Computed values

tetragonal (P42/nmc) HfO2 with Si on 6.25% of the cation sites and Ti on 6.25% of the cation sites, stress-free, one quasi-random Hf28Si2Ti2O64 cell by r2SCAN+rVV10 (remark: the tetragonal cell is distorted, and is tetragonal only on average; the cell is held, and may deform if free) → effective polar phonon frequency 208 cm-1